DFT results

When V₂NbTaN₄ (Pmm2, orthorhombic) (+1% biaxial strain parallel to (001)) is calculated with PBEsol, the maximum first-shell bond length around nitrogen is 2.171 Å and the strain component in the direction normal to (001) is -0.565 %.